First-principles data

Crystal  System  Theory  Hirshfeld charge of the phosphorus atom [e]  Least positive Hirshfeld charge on one diethylamido ligand [e]  Most positive Hirshfeld charge on one diethylamido ligand [e]  Total Hirshfeld charge on the hydroxido ligand [e]  Integrated spin density on the P atom (Hirshfeld partitioning)  Lowest Hirshfeld spin population on one diethylamido ligand
gaseous P(NEt2)2(OH)⁺  doublet, cation of: bis(diethylamino)(hydroxy)phosphine  ωB97X-D3(BJ)  0.45  0.21  0.31  0.02  0.47  0.11